Task: estimate the r²SCAN result for Cu2NiLa2 (space group C2/m, no. 12).
Answer: ε1 at 633 nm -6.7 and imaginary part of the relative permittivity at 633 nm 18

Task: estimate the r²SCAN result for CuNi3Y2Si4 (space group P-4m2, no. 115).
Answer: shear modulus of elasticity 78.4 GPa, Young's modulus 199 GPa, Poisson's ratio 0.27, ρ 5.92 g/cc, bulk modulus under hydrostatic loading 144 GPa and AU 0.31

Task: estimate the HSE06 result for Sr3BiMnO6 (space group P21/c).
Answer: magnitude of the largest Mn magnetic moment within atomic spheres 3.15 μB

Q: What does r²SCAN give for Au6SrBa2 (space group P6/mmm, no. 191)?
A: The elastic stiffness constant C11 is 99.0 GPa, the elastic stiffness constant C12 is 70.8 GPa, the elastic stiffness constant C13 is 34.7 GPa, the elastic stiffness constant C33 is 50.2 GPa and the elastic stiffness constant C44 is 20.9 GPa.